Computed values

Task: estimate the PBE0-D3(BJ)//ωB97X-D3(BJ) result for gaseous Ti(NH2)3 (name: triamidotitanium) (remark: not checked against measurements).
Answer: vertical ionization potential 6.55 eV and adiabatic IP 6.37 eV

Task: estimate the r2SCAN-D4//ωB97X-D3(BJ) result for gaseous CFCl2I (name: dichlorofluoroiodomethane) (remark: this method's mean absolute error is over its lab check's limit).
Answer: vertical ionization potential 9.73 eV

Q: What does PBE0-D3(BJ)//ωB97X-D3(BJ) give for gaseous ZnEt2(py) (name: diethyl(pyridine)zinc) (remark: not checked against measurements)?
A: The vertical ionization potential is 7.50 eV, the adiabatic IP is 6.69 eV, the adiabatic EA is 0.51 eV and the anion VDE is 0.81 eV.

Task: estimate the PBE0-D3(BJ)//ωB97X-D3(BJ) result for gaseous TiF4(NMe3) (name: tetrafluoro(trimethylamine)titanium) (remark: not checked against measurements).
Answer: vertical ionization potential 10.43 eV, AIE (cation is a loosely bound fragment complex) 8.31 eV, vertical first electron affinity 0.31 eV, adiabatic EA 1.07 eV and anion VDE 1.88 eV

Task: estimate the r2SCAN-D4//ωB97X-D3(BJ) result for gaseous GeClBr (name: bromochlorogermylene) (remark: this method's mean absolute error is over its lab check's limit).
Answer: vertical ionization potential 9.99 eV

Q: What does CCSD(T)//ωB97X-D3(BJ) give for gaseous AuF3 (name: gold trifluoride) (remark: not checked against measurements)?
A: The vertical ionization potential is 12.81 eV, the adiabatic IP is 12.69 eV, the vertical first electron affinity is 4.00 eV, the adiabatic EA is 4.41 eV and the anion VDE is 4.92 eV.

Q: What does B2GP-PLYP-D3(BJ)//ωB97X-D3(BJ) give for gaseous GaFBr (name: bromofluorogallium) (remark: not checked against measurements)?
A: The vertical ionization potential is 9.48 eV, the adiabatic IP is 8.39 eV, the vertical first electron affinity is 2.40 eV, the adiabatic EA is 2.99 eV and the anion VDE is 3.49 eV.

Q: What does B2GP-PLYP-D3(BJ)//ωB97X-D3(BJ) give for gaseous TeS2 (name: tellurium disulfide) (remark: not checked against measurements; spin-contaminated)?
A: The vertical ionization potential is 9.58 eV.

Task: estimate the r2SCAN-D4//ωB97X-D3(BJ) result for gaseous BCl2(acac) (name: (acetylacetonato)dichloroborane) (remark: not checked against measurements).
Answer: vertical ionization potential 9.28 eV, adiabatic IP 9.02 eV, vertical first electron affinity 1.01 eV, adiabatic EA 1.47 eV and anion VDE 1.74 eV

Task: estimate the CCSD(T)//ωB97X-D3(BJ) result for gaseous ICl (name: iodine monochloride) (remark: not checked against measurements).
Answer: vertical ionization potential 9.97 eV, adiabatic IP 9.97 eV, vertical first electron affinity 1.20 eV, adiabatic EA 2.38 eV and anion VDE 3.22 eV

Q: What does r2SCAN-D4//ωB97X-D3(BJ) give for gaseous SiF4(NMe3) (name: tetrafluoro(trimethylamine)silicon) (remark: not checked against measurements)?
A: The vertical ionization potential is 10.74 eV and the AIE (cation is a loosely bound fragment complex) is 7.85 eV.

Task: estimate the r2SCAN-D4//ωB97X-D3(BJ) result for gaseous GaH2(NMe3) (name: dihydrido(trimethylamine)gallium) (remark: not checked against measurements).
Answer: vertical ionization potential 6.46 eV, adiabatic IP 5.44 eV, adiabatic EA 0.44 eV and anion VDE 0.95 eV

Task: estimate the B2GP-PLYP-D3(BJ)//ωB97X-D3(BJ) result for gaseous LaCl2(NHMe) (name: dichloro(methylamido)lanthanum) (remark: not checked against measurements).
Answer: vertical ionization potential 8.91 eV, adiabatic IP 8.00 eV, vertical first electron affinity 0.85 eV, adiabatic EA 0.93 eV and anion VDE 1.06 eV

Task: estimate the ωB97M-V//ωB97X-D3(BJ) result for gaseous WO2Me2 (name: dimethyldioxotungsten) (remark: not checked against measurements).
Answer: vertical ionization potential 10.94 eV, adiabatic IP 10.60 eV, vertical first electron affinity 0.82 eV, adiabatic EA 1.31 eV and anion VDE 1.99 eV

Task: estimate the r2SCAN-D4//ωB97X-D3(BJ) result for gaseous As(NCO)3 (name: tris(isocyanato)arsine) (remark: not checked against measurements).
Answer: vertical ionization potential 10.14 eV, adiabatic IP 9.67 eV, adiabatic EA 1.72 eV and anion VDE 3.62 eV

Task: estimate the r2SCAN-D4//ωB97X-D3(BJ) result for gaseous NbCl5(AsH3) (name: (arsine)pentachloroniobium) (remark: not checked against measurements).
Answer: vertical ionization potential 9.87 eV, vertical first electron affinity 2.38 eV, adiabatic EA 2.82 eV and anion VDE 2.97 eV

Q: What does r2SCAN-D4//ωB97X-D3(BJ) give for gaseous InMe2(NEt2) (name: (diethylamido)dimethylindium) (remark: not checked against measurements)?
A: The vertical ionization potential is 7.12 eV, the adiabatic IP is 6.50 eV, the adiabatic EA is 0.47 eV and the anion VDE is 1.10 eV.

Q: What does PBE0-D3(BJ)//ωB97X-D3(BJ) give for gaseous Cu(NH2)2 (name: diamidocopper) (remark: not checked against measurements; the double hybrid and the other functionals disagree)?
A: The vertical ionization potential is 8.08 eV, the vertical first electron affinity is 1.13 eV, the adiabatic EA is 1.47 eV and the anion VDE is 2.28 eV.

Task: estimate the B2GP-PLYP-D3(BJ)//ωB97X-D3(BJ) result for gaseous PtF3 (name: platinum trifluoride) (remark: not checked against measurements).
Answer: vertical ionization potential 11.82 eV, vertical first electron affinity 3.58 eV, adiabatic EA 3.87 eV and anion VDE 4.22 eV

Task: estimate the r2SCAN-D4//ωB97X-D3(BJ) result for gaseous IrCp(PF3) (name: (cyclopentadienyl)(trifluorophosphine)iridium) (remark: not checked against measurements; a ground state's spin is unsure).
Answer: vertical ionization potential 7.28 eV, adiabatic IP 6.99 eV, vertical first electron affinity 1.26 eV and adiabatic EA 1.75 eV

Q: What does PBE0-D3(BJ)//ωB97X-D3(BJ) give for gaseous ZnCl(OtBu) (name: (tert-butoxo)chlorozinc) (remark: not checked against measurements)?
A: The vertical ionization potential is 9.47 eV, the adiabatic IP is 9.07 eV, the adiabatic EA is 0.79 eV and the anion VDE is 2.13 eV.

Q: What does CCSD(T)//ωB97X-D3(BJ) give for gaseous OsBr2 (name: osmium dibromide) (remark: not checked against measurements)?
A: The vertical ionization potential is 9.02 eV, the adiabatic IP is 9.01 eV, the vertical first electron affinity is 2.80 eV, the adiabatic EA is 2.85 eV and the anion VDE is 2.89 eV.

Q: What does PBE0-D3(BJ)//ωB97X-D3(BJ) give for gaseous IrCl(PF3) (name: chloro(trifluorophosphine)iridium) (remark: not checked against measurements; not a one-electron transition, so may not be a spectrum's first strong band)?
A: The vertical ionization potential is 9.66 eV.

Q: What does B2GP-PLYP-D3(BJ)//ωB97X-D3(BJ) give for gaseous RuF2Cl2 (name: dichlorodifluororuthenium) (remark: not checked against measurements; a ground state's spin is unsure)?
A: The vertical ionization potential is 10.30 eV, the adiabatic IP is 9.94 eV, the vertical first electron affinity is 3.17 eV and the adiabatic EA is 4.50 eV.

Q: What does PBE0-D3(BJ)//ωB97X-D3(BJ) give for gaseous [LiCl]2 (name: lithium chloride dimer) (remark: not checked against measurements)?
A: The vertical ionization potential is 10.25 eV and the adiabatic IP is 9.25 eV.

Q: What does ωB97M-V//ωB97X-D3(BJ) give for gaseous V(NEtMe)2 (name: bis(ethylmethylamido)vanadium) (remark: not checked against measurements)?
A: The vertical ionization potential is 6.47 eV, the adiabatic IP is 5.78 eV, the adiabatic EA is 0.22 eV and the anion VDE is 0.56 eV.

Q: What does PBE0-D3(BJ)//ωB97X-D3(BJ) give for gaseous BFBr2 (name: dibromofluoroborane)?
A: The vertical ionization potential is 10.75 eV and the adiabatic IP is 10.53 eV.

Task: estimate the B2GP-PLYP-D3(BJ)//ωB97X-D3(BJ) result for gaseous GeMe(CF3) (name: methyl(trifluoromethyl)germanium) (remark: not checked against measurements).
Answer: vertical ionization potential 9.39 eV, adiabatic IP 8.85 eV, vertical first electron affinity 1.23 eV, adiabatic EA 1.37 eV and anion VDE 1.47 eV

Task: estimate the CCSD(T)//ωB97X-D3(BJ) result for gaseous Mo(CO)2(N2) (name: dicarbonyl(dinitrogen)molybdenum).
Answer: vertical ionization potential 7.79 eV

Q: What does ωB97M-V//ωB97X-D3(BJ) give for gaseous Al(iBu) (name: isobutylaluminium)?
A: The vertical ionization potential is 7.32 eV and the adiabatic IP is 7.15 eV.

Q: What does CCSD(T)//ωB97X-D3(BJ) give for gaseous ZnMe(OH) (name: hydroxo(methyl)zinc) (remark: not checked against measurements)?
A: The vertical ionization potential is 10.73 eV and the adiabatic IP is 10.14 eV.

Task: estimate the ωB97M-V//ωB97X-D3(BJ) result for gaseous TiF2(NH3) (name: amminedifluorotitanium) (remark: not checked against measurements).
Answer: vertical ionization potential 6.68 eV and adiabatic IP 6.44 eV